r2SCAN meta-GGA gives W on Ge's site in rutile GeO2 in P42/mnm (net spin 1 μB at charge +1 and 2 μB at charge 0) (remark: one charge would lose its carrier to a band; such barriers missed their lab check, and real ones can be far lower) a classical capture barrier from the configuration-coordinate curves (electron capture at charge +1) of 0.25 eV and a classical capture barrier from the configuration-coordinate curves (hole capture at charge 0) of 1.06 eV.

HSE06 hybrid DFT gives an O vacancy with added N near the interface of amorphous La2O3 on amorphous SiO2 (1.8 Å into the amorphous La2O3 from interface 1) (remark: one site in one model; a metastable level; includes a wider rearrangement of the stack; this method missed its lab check) a transition level above valence band of amorphous La2O3 (+2/+1) of 2.29 eV and a transition level above valence band of amorphous La2O3 (+1/0) of 3.07 eV.

binary-encounter-Bethe (BEB) theory on Hartree-Fock orbitals with an ωB97M-V threshold gives gaseous ScCl2(NiPr2) (name: dichloro(diisopropylamido)scandium) (remark: not checked against measurements) an electron-impact ionization rate coefficient (Maxwellian electrons, kT = 2 eV) of 6e-16 m³/s, an electron-impact ionization rate coefficient (Maxwellian electrons, kT = 3 eV) of 4.8e-15 m³/s, an electron-impact ionization rate coefficient (Maxwellian electrons, kT = 5 eV) of 3.2e-14 m³/s and an electron-impact ionization rate coefficient (Maxwellian electrons, kT = 10 eV) of 1.8e-13 m³/s.

LAK on r2SCAN geometries gives an O atom (bonded to 1 In and 2 Ga; 2.81 Å from the defect) at an O vacancy holding two H (charge +2; as one H on metal and a hydroxyl; the missing O was bonded to 2 Ga and 2 Zn; nearest metals Zn at 1.5 Å, Ga at 1.9 Å, Zn at 2.2 Å, Ga at 2.3 Å and Ga at 3.3 Å) in a-InGaZnO (In:Ga:Zn = 1:3:2) (remark: such values missed their lab check; a learned potential made the glass) a quadrupole coupling C_Q of ¹⁷O of 4.48 MHz.

r2SCAN+rVV10 gives the etch step *La + *OH + HF(g) → *La-F + H2O(g) (HF turning OH into H2O) on hydroxylated hexagonal La2O3(0001), with 10.0 OH per nm² (1.20 nm² cell) (remark: the surface has many forms, and lower ones may exist; the surface is metastable, as it has a lower form) a zero-point correction to the adsorption energy before reaction of 0.05 eV and a zero-point correction to the reaction energy (from the separated reactants to the separated products) of 0.01 eV.

r2SCAN+rVV10//rev-vdW-DF2 predicts that cleavage of Ta(CH3)3Cl2* into Ta(CH2)(CH3)2Cl2* + H* on an Al3Ta(110) slab terminated by Al and pre-covered by 5.0 C2H5 per nm² (1.4 nm² of surface per periodic cell) (remark: the same calculation in rev-vdW-DF2 missed its lab check on clean surfaces' barriers; the layer rearranges into a higher form than its reference, and a lower one may exist; a lower path may have been missed) has an activation barrier from the adsorbed reactant of 1.99 eV and an energy of the transition state relative to the gas-phase reactant of 1.52 eV.

r2SCAN+rVV10 gives Bi incorporated on the Mg sublattice (BiMg) in Mg3CdTe4 (magnesium cadmium telluride) in #215 (ordered alloy) a Bader charge of the Bi atom (defect charge +1) of 0.82 e, a Bader charge of the Bi atom (defect charge 0) of 0.54 e and a Bader charge of the Bi atom (defect charge -1) of 0.07 e.

r2SCAN+rVV10 on r2SCAN geometries gives one impact of a neutral 5 eV Cl atom on WS2 in the monolayer limit (at normal incidence, lateral offsets 0.49 Å from S at the top and 1.42 Å from W 1.6 Å down from the top, surface at 0 K, at F_max on the projectile) (remark: not checked against measurements; one trajectory, not a mean) a potential energy (relative to the slab at rest and the projectile far away) of 2.24 eV.

r2SCAN with a full core hole gives an O atom (neighbours Ga at 1.92 Å (which has 5 O), Zn at 1.98 Å (5 O), Zn at 1.98 Å (4 O), Ga at 2.14 Å (4 O); 2.7 Å from the defect) at an O vacancy (charge 0; the missing O was bonded to 1 In, 1 Ga and 2 Zn; nearest metals Ga at 1.7 Å, In at 1.9 Å, Zn at 2.0 Å, Zn at 2.6 Å and Ga at 2.8 Å) in a-InGaZnO (In:Ga:Zn = 2:1:3) (remark: such values missed their lab check; a learned potential made the glass; it may ionize in a larger cell) a shift of the onset of the O K-edge absorption (relative to the same atom without the defect) of 0.03 eV and a shift of the centroid of the O K-edge absorption (relative to the same atom without the defect) of 0.13 eV.

HSE06 hybrid DFT predicts that N on O's site next to Sr on Hf's site in HfZrO4 in Pc (polar orthorhombic phase, Hf and Zr in alternate (001) planes, charge +2, spin 1/2, on the O site with 2 Hf and 1 Zr at a mean 2.11 Å, about C1 symmetry, nucleus: Zr with 6 O at 1.99 to 2.48 Å and 1 N at 2.23 Å, 2.23 Å from the atom with the most spin) has a quadrupole coupling eQVzz/h of ⁹¹Zr of 72.3 MHz, a field-gradient asymmetry η of 0.88, a net spin on the atom (in its Voronoi cell) of 0.018 electrons, a net s spin on the atom (in its PAW sphere) of 0.004 electrons, a net p spin on the atom (in its PAW sphere) of 0.003 electrons and a net d spin on the atom (in its PAW sphere) of 0.010 electrons.

r2SCAN+rVV10 predicts that bare Rh(100) following sulfur adsorption, 3.5 × 10¹⁴ cm⁻² S added (simulation cell with a 1.15 nm² cross-section parallel to the surface) (remark: its electronic state is in doubt; this method missed its lab check on level shifts) has a work function of 5.34 eV and a change in work function from the unmodified surface of 0.14 eV.

r2SCAN meta-GGA gives an O atom (bonded to 2 Ga and 2 Zn; 3.82 Å from the defect) at an O vacancy holding one H (charge +1; as H on metal; the missing O was bonded to 2 Ga and 1 Zn; nearest metals Ga at 1.8 Å, Ga at 1.9 Å, Zn at 2.6 Å, Zn at 2.9 Å and Ga at 3.3 Å) in amorphous Ga-Zn oxide (Ga:Zn = 1:1) (remark: not checked against measurements; a learned potential made the glass; without the cell's charged background, about 0.2 eV higher per unit of positive charge; with the core hole its sign may differ) an initial-state O 1s binding-energy shift (relative to its element's mean in the defect-free film) of 0.62 eV and an initial-state O 1s binding-energy shift (relative to the same atom without the defect) of 0.17 eV.

r2SCAN molecular dynamics gives the recoil ejection of MoN from the surface of initially adsorbate-free Mo(110) slab with N added at an areal density of 1.2 nm⁻² (MoN incl. shared ligands, outward surface-normal recoil of 9.319 eV (one trajectory), 10 Mo-Mo and 3 N-Mo surface bonds, Mo 1.10 Å below the top atom, 0.84 nm² cell, 0 K) a gain in potential energy (at 147.86 fs) of 7.99 eV, a gain in potential energy (at 201.01 fs) of 8.18 eV and a gain in potential energy (at 228.41 fs) of 7.98 eV.

r2SCAN with a full core hole predicts that an O atom (neighbours Zn at 1.97 Å (which has 4 O), Zn at 1.99 Å (4 O), In at 2.11 Å (5 O), In at 2.23 Å (6 O)) in amorphous In-Zn oxide (In:Zn = 1:2) (defect-free, quenched sample 6, 1 eV broadening, energy scale calibrated to ZnO's measured peak) (remark: such values missed their lab check; a learned potential made the glass) has an onset of the O K-edge absorption (where the cross-section reaches 0.25 Mb) of 531.85 eV, a centroid of the O K-edge absorption (over 528 to 548 eV) of 538.46 eV, a peak energy of the O K-edge absorption (1st of 4 peaks) of 533.5 eV, a peak energy of the O K-edge absorption (2nd of 4 peaks) of 535.1 eV, a peak energy of the O K-edge absorption (3rd of 4 peaks) of 537.7 eV and a peak energy of the O K-edge absorption (4th of 4 peaks) of 544.9 eV.

r2SCAN meta-GGA predicts that Pt incorporated on the Zn sublattice (PtZn) in wurtzite ZnO (spin-polarized, total moment 2 μB at charge state +2 and 1 μB at charge state +1) (remark: the spin is unsure; the carrier changes its orbital on the way; from an extrapolated curve; such barriers missed their lab check, and real ones can be far lower) has a Marcus capture barrier (hole capture at charge +1) of 0.17 eV.

r2SCAN meta-GGA gives F interstitial in amorphous In-Ga-Zn-O (In:Ga:Zn = 5:1:3) (averaged across sites) (remark: a learned potential made the glass; not checked against measurements; a lower hop is often missed; one hop doesn't show how mobile it is) a lowest single-hop barrier (charge -1, F moves to another place) of 0.93 eV.

r2SCAN + T-matrix and Boltzmann transport gives Pt incorporated on the Ga sublattice (PtGa) in cubic GaAs ([defect] = 1×10²⁰ cm⁻³, q = +1, ignoring scattering from mobile carriers) (remark: this method missed its lab check on dopants that give free carriers; the defect's scattering is probably a little low; rough, as its electronic state depends on the k-points; rough, as its distortion may be an artifact of one k-point; sensitive to a small gap between the defect's levels) a lattice thermal conductivity at 200 K of 16.1 W/(m K), a lattice thermal conductivity at 400 K of 11.0 W/(m K) and a lattice thermal conductivity at 600 K of 8.41 W/(m K).

PBEsol ΔSCF on r2SCAN+rVV10 geometries gives a surface Co atom (bonded to 9 Co, and to Cl of the adsorbate; level with the adsorbate-free surface's top heavy atom; one of 11 alike) beside reacted SnCl4 (split into Sn (on Co) and 4 × Cl (on Co)) on clean Co(0001) surface (areal coverage of 1.19 per square nanometer) (remark: its lab check passed, but had no case like this; other products may be lower; about the mean of a spin-split line) a core-level Co 2p3/2 binding-energy shift (relative to the substrate's own line) of -0.22 eV.

r2SCAN meta-GGA predicts that vacancy-mediated migration of Rh in Ta2C (tantalum carbide) in #164 (at a Ta lattice site with a paired Ta vacancy, rich limits bounded by the pure elements or by spontaneously forming vacancies, no competing compounds included) (remark: this method missed its lab check; diffusion in real samples may be far faster) has an activation energy of diffusion with equilibrium vacancies (Ta-rich) of 8.02 eV and an activation energy of diffusion with equilibrium vacancies (C-rich) of 6.93 eV.

ωB97X-D3(BJ) gives the activated complex through which IrH3F3 and SiH4 exchange ligands in the gas phase to form IrH4F2 and SiH3F (quartet path, step 1 of 2) a magnitude of the imaginary frequency of 92 cm-1, a F-Si distance (additional bond between the two reactants) of 2.18 Å, a F-Si Mayer bond order (additional bond between the two reactants) of 0.31, a total Hirshfeld charge on the first reactant's atoms of -0.12 e and a net spin population on the first reactant's atoms of 2.04.

r2SCAN meta-GGA gives BP in #216 (stretched along [111], otherwise unconstrained) a volume change (at 1% tensile strain) of 0.8 %, a volume change (at 2.5% tensile strain) of 2.1 %, a volume change (at 5% tensile strain) of 4.3 %, a volume change (at 7.5% tensile strain) of 6.6 %, a volume change (at 10% tensile strain) of 8.9 % and a volume change (at 12.5% tensile strain) of 11.3 %.

r2SCAN meta-GGA gives Pt incorporated on the Zr sublattice (PtZr) in m-ZrO2 (net magnetization 1 μB (q = -1), 0 μB (q = -2), metastable geometry for q = -2) (remark: one charge is never the lowest (negative U); the host also self-traps holes; such values missed their lab check) an emission width at 0 K (hole capture at charge -2) of 0.52 eV.

HSE06 hybrid DFT gives interstitial oxygen near the interface between amorphous Al2O3 and the underlying amorphous SiO2 (on the a-Al2O3 side, 5.5 Å from interface 2, bonds: 1 O at charge +2, 2 Al at charge -2) (remark: one site in one model; the glass itself may hold the carrier; includes a wider rearrangement of the stack; not converged with the cell's size; an unsure charge correction; this method missed its lab check) a transition level above valence band of amorphous Al2O3 (+2/+1) of 0.30 eV, a transition level below conduction band of amorphous Al2O3 (+2/+1) of 5.14 eV, a transition level above valence band of amorphous SiO2 (+2/+1) of 0.79 eV and a transition level below conduction band of amorphous SiO2 (+2/+1) of 6.68 eV.

RPBE on r2SCAN geometries gives Os incorporated on the Al sublattice (OsAl) in ScAl intermetallic in #221 (remark: not checked against measurements) a solution energy (against bulk Os and bulk Al) of -0.46 eV.